Calculated properties

With optB86b-vdW on r2SCAN geometries, we obtain for a Sb_Si center in tetragonal MoSi2 (I4/mmm) (remark: not checked against measurements; may not be converged with the cell's size) a heat of solution of antimony (references: bulk Sb and bulk Si) of 2.15 eV.
Calculations on P42/nmc tetragonal HfO2, La on 12.5% of cation sites, compensating O vacancies on 3.12% of O sites (coherent with the (001) plane of the polar phase at +2% biaxial strain, in its own most stable orientation, one SQS supercell (Hf28La4O62)) with r2SCAN+rVV10 (remark: the tetragonal cell is distorted, and is tetragonal only on average) yield a V per cation of 35.45 Å3 and an in-plane film stress, averaged over the two in-plane directions (tensile > 0) of 6.3 GPa.
Calculations on Mg on Ga's site next to a vacancy of Ga in wurtzite GaN (P63mc) (net spin 2 μB at charge 0 and 3 μB at charge -1, in a metastable form at charge 0) with HSE06 (remark: may be a broken-symmetry spin state; the spin is unsure; such values missed their lab check) yield a relaxation energy in charge state 0, from the equilibrium geometry of charge state -1 of 0.52 eV, a Huang–Rhys factor for lattice relaxation after the charge-state change -1 → 0, evaluated in charge state 0 of 13, an effective mode energy in charge state 0, one-dimensional 0/-1 configuration coordinate of 33 meV, a relaxation energy in charge state -1, from the equilibrium geometry of charge state 0 of 0.39 eV, a Huang–Rhys factor for lattice relaxation after the charge-state change 0 → -1, evaluated in charge state -1 of 10 and an effective mode energy in charge state -1, one-dimensional 0/-1 configuration coordinate of 30 meV.
Calculations on HCOOH(a) → HCOO(a) + H(a) on Ru(0001) precovered with 1.3 hexafluoroacetylacetonato ligands/nm² (1.59 nm² cell, hfac: hexafluoroacetylacetonate) with optB88-vdW//rev-vdW-DF2 (remark: the same calculation in rev-vdW-DF2 missed its lab check on clean surfaces' barriers) yield an Ea,rev (from separately adsorbed products) of 1.43 eV.
With PBE0-D3(BJ)/SMD//B3LYP-D4, we obtain for the cleavage of the Si–Si bond in the Si cluster model SiH(SiH3)2-SiH3 by aqueous HF2⁻ (6 additional explicit water molecules, 1 M etchant, associative mechanism) (remark: this method missed its lab check; no saddle was found, so a constrained structure stands in for it) a ΔG‡ of TS2 (Si–Si scission, 25 °C) measured from the separated reactants of 139.5 kJ mol⁻¹.
Calculations on the reaction TiCpCl3* → Ti(cyclo[CCHCHCHCH])Cl3* + H* on Si-terminated C54-TiSi2(111) precovered with 17.6 Ti per nm² (1.36 nm² cell) with harmonic transition-state theory on RPBE//rev-vdW-DF2 (remark: only an estimate, as no saddle converged; may be too fast, as any rise to the separated fragments isn't counted; further bonds break past the saddle) yield a log10 of the reactive sticking coefficient at 300 °C of 0.0.
Calculations on the reaction SiH3N(C(CH3)(NCH(CH3)2))(CH(CH3)2)* → iPr-amd* + SiH3* on Ni/Si-terminated NiSi(010) (axes b < a < c) (iPr-amd: N,N'-diisopropylacetamidinate) with r2SCAN+rVV10//rev-vdW-DF2 (remark: not checked against measurements; a lower, chelated state may have been missed; a pose with a barely broken bond is lower) yield a ΔE_rxn (species adsorbed separately) of -0.69 eV.
With PBEsol on HSE06 geometries, we obtain for the Nb_Hf-C_O associate in baddeleyite-type HfO2 (charge -2, spin 1/2, on the O site with 4 Hf at a mean 2.20 Å, about C1 symmetry, nucleus: O with 2 Hf at 2.03 to 2.09 Å and 1 Nb at 2.10 Å, 2.1 Å from the atom with the most spin) (remark: the sign means little, as η is near 1) a quadrupolar coupling constant χ of oxygen-17 of -1.43 MHz.
With r2SCAN+rVV10, we obtain for the band of the Si-O stretch of O bonded to Al and Si (mixed with the Al-O stretch of O bonded to Al and Si; one mode per cell) at the reacting site after the step Al-O-H* + HfCl4 → Al-O-HfCl3* + HCl (earlier: AlMe3 monomer binds at O-H and loses Me as CH4, then H2O replaces the grafted group's Me with OH, releasing CH4 (twice)) on α-cristobalite SiO2(101) surface with 4.9 single silanol groups per nm² (1.6 nm² per periodic cell) (remark: the product may have lower forms) a mean bond distance of the stretching bonds of 1.588 Å, a longitudinal Cartesian force constant between the bonded atoms of 32.2 eV/Å² and an assigned motion's contribution to the vibrational band of 71 %.
With HSE06 on r2SCAN+rVV10 geometries, we obtain for gallium-doped ZrO2 in the polar Pca2_1 phase, Ga on 6.25% of cation sites with compensating V_O on 1.56% of O sites ((111) thin film, in-plane biaxial strain +1%, one Zr30Ga2O63 quasirandom supercell, homogeneous ferroelectric switching along the Pbcm path in which O²⁻ penetrates the cation planes) (remark: not checked against measurements) a ferroelectric switching barrier of 168.6 meV per formula unit.
With r2SCAN, we obtain for the Ta-N pair (Ta on Mo's site and interstitial N) in cubic Mo (Im-3m) (3.55 Å pair in a 108-site cell, 2 host atoms common to both first shells, N–Mo coordination number 6) a nearest N–Mo separation of 1.94 Å.
Calculations on one N2 molecule in amorphous phase of Na2Si2O5 (lowest-energy site in one cell, centered 1.07 Å from the nearest atom of the pristine glass, shortest contact N–Na 2.51 Å) with PBE0-D3(BJ) on r2SCAN+rVV10 geometries (remark: not checked against measurements; a learned potential made the glass; bonds of the glass change) yield an incorporation energy relative to the isolated gas species (negative if bound) of 0.32 eV.
Calculations on Si–N bond cleavage by OH⁻ at SiF2-NH in the SiF2NH(SiH2NH)3 ring (silicon nitride cluster model) in aqueous solution (3 additional explicit water molecules, 1 M etchant, associative mechanism) with PBE0-D3(BJ)/SMD//B3LYP-D4 (remark: this method missed its lab check; in ωB97M-V/SMD it lies below a neighboring minimum, so is no barrier from that side) yield a G_rel of the 2nd TS (2 H transfers, T = 25 °C, zero at isolated reactants) of 27.8 kJ mol⁻¹ and a free energy of the third activated complex (H transfer) relative to the sum of the individual reactant free energies at 25 °C of 7.8 kJ mol⁻¹.
Calculations on the reaction CH3N(CH)CH2* → CH3NCH2* + CH* on Al-terminated NiAl(100) with optB88-vdW//rev-vdW-DF2 (remark: the same calculation in rev-vdW-DF2 missed its lab check) yield a transition-state energy relative to the adsorbed reactant of 1.06 eV.
Calculations on the Y_Ge-Al_Ge associate in alpha-quartz GeO2 (P3121) (charge -1, spin 1/2, about C1 symmetry, nucleus: Ge with 4 O at 1.71 to 1.75 Å, 3.58 Å from the atom with the most spin) with PBEsol on HSE06 geometries (remark: the isotropic part lacks core polarization) yield a ⁷³Ge isotropic HF parameter a of 3.64 MHz and a ⁷³Ge anisotropic hf coupling A_aniso (A∥ = A_iso + 2A_aniso) of 0.06 MHz.
With HSE06 on r2SCAN geometries, we obtain for an O atom (neighbours Ga at 1.83 Å (which has 4 O), Ga at 1.93 Å (4 O), Ga at 2.11 Å (5 O); 1.51 Å from the defect) at an O vacancy (charge +2; the missing O was bonded to 3 Ga; nearest metals Ga at 1.9 Å, Ga at 1.9 Å, Ga at 2.1 Å, Ga at 3.2 Å and Zn at 3.5 Å) in amorphous Ga-Zn oxide (Ga:Zn = 2:1) (remark: such values missed their lab check; a learned potential made the glass; includes a lasting rearrangement of the glass) a nuclear quadrupole coupling constant C_Q of ¹⁷O of 5.69 MHz and a quadrupolar asymmetry of 0.37.
Calculations on a Pt_i center in corundum (Al2O3) (N↑ − N↓ equivalent to 0 μB at q = 0 and 1 μB at q = -1, higher-lying local minimum at q = 0) with DD-r2SCAN (remark: one charge is never the lowest (negative U); from an extrapolated curve; such values missed their lab check) yield a relaxation energy in charge state -1, from the equilibrium geometry of charge state 0 of 2.65 eV.
Calculations on the reaction AsH3(g) + CH3* → AsH2* + CH4(g) (exchange with a surface group; the molecule's H atom bonds to the surface group's C atom, and the rest of the molecule stays on the surface) at a surface Al atom on otherwise clean AlAs(110) (a neighbouring As bears H, 1.36 nm² cell) with ωB97M-V//r2SCAN+rVV10 (remark: not checked against measurements) yield an energy of the separated products relative to the separated reactants of -0.73 eV and a product-complex energy relative to the separated reactants (products adsorbed, not yet desorbed) of -1.05 eV.
Calculations on an O atom (bonded to 1 In, 1 Ga and 1 Zn at 1.84 to 2.13 Å) in amorphous InGaZnO_x (In/Ga/Zn molar ratio 3/2/1) (undefected host, quenched structure no. 4) with r2SCAN (remark: such values missed their lab check; a learned potential made the glass) yield a nuclear quadrupole coupling constant C_Q of ¹⁷O of 4.30 MHz and a quadrupolar asymmetry of 0.05.
With RPBE, we obtain for interphase-boundary diffusion of Al along coincidence-matched Mo(110)/Ti-terminated TiN(111) (14:13 lattice match, 0.8° rotation, strains of 0.2% and -2.7% in TiN) (remark: the same calculation in r2SCAN missed its lab check; an idealized interface; may depend on the cell's width) an Al interstitial/interstitialcy migration energy, [-111] direction of 1.05 eV and an Al interstitial/interstitialcy migration energy, [1-12] direction of 1.05 eV.
Calculations on GaN:Sr,Ti (25 and 25 cat%, respectively), layered hexagonal structure with the layers fixed flat (cell and ions relaxed to zero stress, single Ga24Sr12Ti12N48 SQS cell) with r2SCAN (remark: not checked against measurements) yield an a of 3.571 Å and a lattice constant c of 4.930 Å.
Calculations on the arsenic dangling bond with two Ga back-bond neighbors near the interface between Al2O3 and As-terminated GaAs(001) (0.7 Å into the GaAs from interface 1, the upper As-terminated (001) face of GaAs against Al2O3, total charge 0, reaction: among the atoms of As-H + HF, a step that breaks As-H and F-H and forms As-As and H-H) with HSE06 (remark: one path at one site in one model; not checked against measurements) yield a product-state energy referenced to the isolated neutral passivated defect and gaseous HF of -1.40 eV.
Calculations on an O atom (bonded to 2 In and 1 Ga; 3.63 Å from the defect) at interstitial H (charge -1; as a hydroxyl; nearest metals In at 2.5 Å, In at 2.5 Å, In at 2.6 Å, In at 2.8 Å and Ga at 3.0 Å) in amorphous indium gallium oxide with an atomic In:Ga ratio of 1:1 with HSE06 on r2SCAN geometries (remark: such values missed their lab check; a learned potential made the glass; metals trap two of the electrons, and in HSE06 such forms are almost never as stable as charge +1; includes a lasting rearrangement of the glass; the sign means little, as η is near 1) yield a nuclear quadrupole coupling constant C_Q of ¹⁷O of 4.83 MHz.
Calculations on polar o-ZrO2 co-doped with cation-site V (3.12%) and anion-site N (1.56%) (zero external stress, one Zr31VO63N SQS supercell, one domain, index 1 for the long axis and 3 for the polar axis, pointing along P relative to fluorite) with LDA (remark: not checked against measurements) yield an elastic constant C11 of 334 GPa, an elastic constant C22 of 361 GPa, an elastic constant C33 of 353 GPa, an elastic constant C23 of 110 GPa, an elastic constant C13 of 93 GPa and an elastic constant C12 of 121 GPa.